First-principles data

crystal	system	theory	remark	initial-state ΔBE(O 1s) vs. the O mean in the defect-free film [eV]	initial-state ΔBE(O 1s) vs. the same atom without the defect [eV]
In-Zn-O in the amorphous phase (In:Zn at. ratio 1:1)	O atom (bonded to 1 In and 3 Zn; 2.93 Å from the defect) at an O vacancy holding one H (charge +1; as H on metal; the missing O was bonded to 1 In and 3 Zn; nearest metals Zn at 2.0 Å, In at 2.2 Å, Zn at 2.3 Å, In at 3.0 Å and Zn at 3.1 Å)	DFT (r2SCAN)	not checked against measurements; a learned potential made the glass; includes a lasting rearrangement of the glass; without the cell's charged background, about 0.2 eV higher per unit of positive charge; with the core hole its sign may differ	-0.09	0.09
amorphous In-Ga-Zn-O (In:Ga:Zn = 1:1:2)	O atom (bonded to 1 In, 1 Ga and 2 Zn; 3.16 Å from the defect) at an O vacancy holding one H (charge +1; as H on metal; the missing O was bonded to 2 In and 2 Zn; nearest metals Zn at 1.7 Å, In at 2.2 Å, In at 2.5 Å, Zn at 2.7 Å and Ga at 3.2 Å)	DFT (r2SCAN)	not checked against measurements; a learned potential made the glass; without the cell's charged background, about 0.2 eV higher per unit of positive charge; with the core hole its sign may differ	0.64	0.17
amorphous form of In2O3	O atom (bonded to 4 In; 3.14 Å from the defect) at an O vacancy holding two H (charge 0; as two H on metals; the missing O was bonded to 4 In; nearest metals In at 2.1 Å, In at 2.2 Å, In at 2.4 Å, In at 2.9 Å and In at 3.9 Å)	DFT (r2SCAN)	not checked against measurements; a learned potential made the glass; with the core hole its sign may differ	0.19	-0.01
amorphous InGaZnO4	O atom (neighbours Ga at 1.84 Å (which has 4 O), Zn at 2.02 Å (4 O), In at 2.11 Å (5 O); 3.22 Å from the defect) at an O vacancy (charge +2; the missing O was bonded to 4 Zn; nearest metals Zn at 2.3 Å, Zn at 2.4 Å, Zn at 2.4 Å, Zn at 3.3 Å and Zn at 3.4 Å)	DFT (r2SCAN)	not checked against measurements; a learned potential made the glass; without the cell's charged background, about 0.2 eV higher per unit of positive charge; with the core hole its sign may differ	-0.06	-0.95
amorphous In-Ga-Zn-O (In:Ga:Zn = 1:1:4)	O atom (bonded to 1 Ga and 2 Zn; 2.54 Å from the defect) at an O vacancy with one H 3.6 Å away (charge -1; as H on metal; the missing O was bonded to 2 In and 2 Zn; the metals nearest to the vacant site are In at 1.8 Å, In at 2.1 Å, Zn at 2.3 Å, Zn at 2.4 Å and In at 3.5 Å)	DFT (r2SCAN)	not checked against measurements; a learned potential made the glass; it may ionize in a larger cell; metals trap two of the electrons, and in HSE06 such forms are almost never as stable as charge +1; without the cell's charged background, about 0.2 eV higher per unit of positive charge; with the core hole its sign may differ	-0.31	-0.07
amorphous In-Ga-Zn-O (In:Ga:Zn = 10:1:1)	O atom (bonded to 3 In and 1 Zn; 3.45 Å from the defect) at an O vacancy (charge +2; the missing O was bonded to 2 In and 1 Zn; nearest metals Zn at 1.7 Å, In at 2.5 Å, In at 2.6 Å, In at 3.4 Å and In at 3.5 Å)	DFT (r2SCAN)	not checked against measurements; a learned potential made the glass; without the cell's charged background, about 0.2 eV higher per unit of positive charge; with the core hole its sign may differ	0.09	-0.03
amorphous In-Ga-Zn-O (In:Ga:Zn = 3:2:1)	O atom (bonded to 2 In and 1 Ga; 2.79 Å from the defect) at an O vacancy holding one H (charge +1; as H on metal; the missing O was bonded to 1 In and 2 Ga; nearest metals Ga at 1.7 Å, Ga at 2.1 Å, In at 2.5 Å, Ga at 3.0 Å and Zn at 3.6 Å)	DFT (r2SCAN)	not checked against measurements; a learned potential made the glass; without the cell's charged background, about 0.2 eV higher per unit of positive charge; with the core hole its sign may differ	-0.06	-0.15
In-Zn-O in the amorphous phase (In:Zn at. ratio 2:1)	O atom (bonded to 3 In; 2.87 Å from the defect) at an O vacancy (charge +2; the missing O was bonded to 4 In; nearest metals In at 2.4 Å, In at 2.5 Å, In at 2.5 Å, In at 2.7 Å and Zn at 3.5 Å)	DFT (r2SCAN)	not checked against measurements; a learned potential made the glass; without the cell's charged background, about 0.2 eV higher per unit of positive charge; with the core hole its sign may differ	0.07	0.36
Ga-Zn-O in the amorphous phase (Ga:Zn at. ratio 1:5)	O atom (bonded to 4 Zn; 2.99 Å from the defect) at an O vacancy holding two H (charge +2; as one H on metal and a hydroxyl; the missing O was bonded to 4 Zn; nearest metals Zn at 1.9 Å, Zn at 2.0 Å, Zn at 2.4 Å, Zn at 2.7 Å and Zn at 3.5 Å)	DFT (r2SCAN)	not checked against measurements; a learned potential made the glass; without the cell's charged background, about 0.2 eV higher per unit of positive charge; with the core hole its sign may differ	0.47	0.09
amorphous In-Ga-Zn-O (In:Ga:Zn = 3:1:1)	O atom (neighbours Ga at 1.87 Å (which has 4 O), In at 2.19 Å (5 O), In at 2.26 Å (3 O), In at 2.29 Å (6 O); 2.47 Å from the defect) at an O vacancy with one H 2.7 Å away (charge -1; as H on metal; the missing O was bonded to 2 In and 1 Ga; the metals nearest to the vacant site are In at 1.5 Å, Ga at 1.7 Å, In at 2.9 Å, Zn at 3.2 Å and In at 3.3 Å)	DFT (r2SCAN)	not checked against measurements; a learned potential made the glass; metals trap two of the electrons, and in HSE06 such forms are almost never as stable as charge +1; includes a lasting rearrangement of the glass; without the cell's charged background, about 0.2 eV higher per unit of positive charge; with the core hole its sign may differ	0.72	0.87
amorphous In-Ga-Zn oxide (In:Ga:Zn = 1:4:1)	O atom (bonded to 1 In and 2 Ga; 2.76 Å from the defect) at an O vacancy holding one H (charge +1; as H on metal; the missing O was bonded to 1 In, 1 Ga and 2 Zn; nearest metals Zn at 1.9 Å, Zn at 1.9 Å, In at 2.2 Å, Ga at 2.5 Å and Ga at 3.6 Å)	DFT (r2SCAN)	not checked against measurements; a learned potential made the glass; without the cell's charged background, about 0.2 eV higher per unit of positive charge; with the core hole its sign may differ	0.64	0.06
amorphous In-Zn oxide (In:Zn = 1:2)	O atom (bonded to 1 In and 4 Zn; to 1 In and 3 Zn without the defect; 3.03 Å from the defect) at an O vacancy holding one H (charge -1; as H on metal; the missing O was bonded to 4 Zn; nearest metals Zn at 1.7 Å, Zn at 1.8 Å, Zn at 2.3 Å, Zn at 3.2 Å and Zn at 3.4 Å)	DFT (r2SCAN)	not checked against measurements; a learned potential made the glass; it may ionize in a larger cell; metals trap two of the electrons, and in HSE06 such forms are almost never as stable as charge +1; includes a lasting rearrangement of the glass; without the cell's charged background, about 0.2 eV higher per unit of positive charge; with the core hole its sign may differ	-0.27	0.22
amorphous In-Ga-Zn-O (In:Ga:Zn = 4:1:1)	O atom (neighbours Zn at 1.89 Å (which has 3 O), Ga at 1.94 Å (5 O), Zn at 2.09 Å (4 O), In at 2.17 Å (6 O); 2.84 Å from the defect) at an O vacancy holding one H (charge +1; as H on metal; the missing O was bonded to 3 In and 1 Zn; nearest metals In at 2.2 Å, In at 2.3 Å, Zn at 2.5 Å, In at 2.6 Å and Ga at 3.3 Å)	DFT (r2SCAN)	not checked against measurements; a learned potential made the glass; without the cell's charged background, about 0.2 eV higher per unit of positive charge; with the core hole its sign may differ	0.50	0.58
In-Ga-O in the amorphous phase (In:Ga at. ratio 1:5)	O atom (bonded to 1 In and 2 Ga; 2.82 Å from the defect) at an O vacancy with one H 4.1 Å away (charge +1; as H on metal; the missing O was bonded to 3 Ga; the metals nearest to the vacant site are Ga at 2.2 Å, Ga at 2.6 Å, Ga at 2.9 Å, Ga at 3.1 Å and Ga at 3.1 Å)	DFT (r2SCAN)	not checked against measurements; a learned potential made the glass; without the cell's charged background, about 0.2 eV higher per unit of positive charge; with the core hole its sign may differ	0.11	-0.13
In-Ga-O in the amorphous phase (In:Ga at. ratio 2:1)	O atom (bonded to 1 In and 2 Ga; 3.59 Å from the defect) at an O vacancy (charge +2; the missing O was bonded to 2 In and 1 Ga; nearest metals Ga at 2.0 Å, In at 2.3 Å, In at 2.6 Å, Ga at 2.9 Å and Ga at 3.7 Å)	DFT (r2SCAN)	not checked against measurements; a learned potential made the glass; without the cell's charged background, about 0.2 eV higher per unit of positive charge; with the core hole its sign may differ	0.12	0.38
amorphous In-Ga-Zn-O (In:Ga:Zn = 2:3:1)	O atom (bonded to 3 In; 3.32 Å from the defect) at an O vacancy with one H 2.5 Å away (charge -1; as H on metal; the missing O was bonded to 2 In, 1 Ga and 1 Zn; the metals nearest to the vacant site are In at 1.6 Å, Ga at 1.7 Å, Zn at 2.3 Å, In at 2.6 Å and In at 3.5 Å)	DFT (r2SCAN)	not checked against measurements; a learned potential made the glass; metals trap two of the electrons, and in HSE06 such forms are almost never as stable as charge +1; without the cell's charged background, about 0.2 eV higher per unit of positive charge; with the core hole its sign may differ	-0.06	0.33
In-Zn-O in the amorphous phase (In:Zn at. ratio 1:5)	O atom (bonded to 4 Zn; 3.41 Å from the defect) at interstitial H (charge +1; as a hydroxyl; nearest metals Zn at 2.4 Å, Zn at 2.4 Å, Zn at 2.6 Å, Zn at 2.6 Å and In at 2.7 Å)	DFT (r2SCAN)	not checked against measurements; a learned potential made the glass; without the cell's charged background, about 0.2 eV higher per unit of positive charge; with the core hole its sign may differ	0.13	0.10
amorphous In-Ga-Zn-O (In:Ga:Zn = 2:1:3)	O atom (bonded to 1 In, 1 Ga and 1 Zn; 3.60 Å from the defect) at interstitial H (charge -1; as a hydroxyl; nearest metals Zn at 2.3 Å, Zn at 2.4 Å, Zn at 2.5 Å, Zn at 2.6 Å and In at 2.8 Å)	DFT (r2SCAN)	not checked against measurements; a learned potential made the glass; metals trap two of the electrons, and in HSE06 such forms are almost never as stable as charge +1; includes a lasting rearrangement of the glass; without the cell's charged background, about 0.2 eV higher per unit of positive charge; with the core hole its sign may differ	-0.01	-0.06
amorphous form of Ga2O3	O atom (bonded to 3 Ga; 2.70 Å from the defect) at an O vacancy (charge 0; the missing O was bonded to 3 Ga; nearest metals Ga at 1.6 Å, Ga at 1.8 Å, Ga at 2.1 Å, Ga at 3.1 Å and Ga at 3.3 Å)	DFT (r2SCAN)	not checked against measurements; a learned potential made the glass; with the core hole its sign may differ	0.41	0.17
In-Zn-O in the amorphous phase (In:Zn at. ratio 5:1)	O atom (bonded to 3 In and 1 Zn; 3.85 Å from the defect) at interstitial H (charge -1; as H on metal; nearest metals In at 1.8 Å, In at 2.3 Å, In at 2.5 Å, In at 3.1 Å and In at 3.1 Å)	DFT (r2SCAN)	not checked against measurements; a learned potential made the glass; usually not the lowest form at this charge; includes a lasting rearrangement of the glass; without the cell's charged background, about 0.2 eV higher per unit of positive charge; with the core hole its sign may differ	0.69	0.16
In-Ga-O in the amorphous phase (In:Ga at. ratio 1:2)	O atom (bonded to 1 In and 3 Ga; 3.41 Å from the defect) at interstitial H (charge +1; as a hydroxyl; nearest metals Ga at 2.2 Å, Ga at 2.4 Å, Ga at 2.7 Å, Ga at 2.7 Å and Ga at 2.8 Å)	DFT (r2SCAN)	not checked against measurements; a learned potential made the glass; includes a lasting rearrangement of the glass; without the cell's charged background, about 0.2 eV higher per unit of positive charge; with the core hole its sign may differ	0.74	0.03
Ga-Zn-O in the amorphous phase (Ga:Zn at. ratio 2:1)	O atom (bonded to 1 Ga and 2 Zn; to 1 Ga and 3 Zn without the defect; 2.95 Å from the defect) at an O vacancy (charge +2; the missing O was bonded to 2 Ga and 1 Zn; nearest metals Zn at 2.4 Å, Ga at 2.5 Å, Ga at 2.8 Å, Ga at 2.9 Å and Zn at 3.3 Å)	DFT (r2SCAN)	not checked against measurements; a learned potential made the glass; without the cell's charged background, about 0.2 eV higher per unit of positive charge; with the core hole its sign may differ	-0.50	-0.33
amorphous In-Ga-Zn oxide (In:Ga:Zn = 3:1:2)	O atom (bonded to 2 In and 2 Zn; 3.47 Å from the defect) at an O vacancy with one H 2.1 Å away (charge -1; as H on metal; the missing O was bonded to 3 In; the metals nearest to the vacant site are In at 1.8 Å, In at 2.1 Å, In at 2.5 Å, In at 3.7 Å and In at 3.7 Å)	DFT (r2SCAN)	not checked against measurements; a learned potential made the glass; the structure isn't a minimum in HSE06; it may ionize in a larger cell; metals trap two of the electrons, and in HSE06 such forms are almost never as stable as charge +1; without the cell's charged background, about 0.2 eV higher per unit of positive charge; with the core hole its sign may differ	0.06	-0.01
amorphous Ga-Zn oxide (Ga:Zn = 1:2)	O atom (bonded to 1 Ga and 2 Zn; 1.67 Å from the defect) at interstitial H (charge +1; as a hydroxyl; nearest metals Zn at 2.4 Å, Ga at 2.4 Å, Zn at 2.5 Å, Zn at 2.7 Å and Ga at 2.9 Å)	DFT (r2SCAN)	not checked against measurements; a learned potential made the glass; without the cell's charged background, about 0.2 eV higher per unit of positive charge; with the core hole its sign may differ	-0.20	0.25